Computed values

r2SCAN on HSE06 geometries run on monoclinic zirconium oxide, vacancy–Ge complex (VO–GeZr), charge -1, spin 1/2, on the O site with 3 Zr at a mean 2.09 Å, about C1 symmetry, nucleus: O with 3 Zr at 2.07 to 2.16 Å, 2.93 Å from the atom with the most spin finished: quadrupole coupling eQVzz/h of ¹⁷O = 0.75 MHz, net spin on the atom (in its Voronoi cell) = 0.025 electrons
r2SCAN on HSE06 geometries run on monoclinic hafnium dioxide, Sn–F complex (SnHf–FO), charge 0, spin 1/2, on the O site with 3 Hf at a mean 2.08 Å, about C1 symmetry, nucleus: O with 2 Hf at 2.04 to 2.06 Å and 1 Sn at 2.15 Å, 2.15 Å from the atom with the most spin (remark: this charge is never the stable one) finished: quadrupole coupling eQVzz/h of ¹⁷O = 1.20 MHz, net spin on the atom (in its Voronoi cell) = 0.056 electrons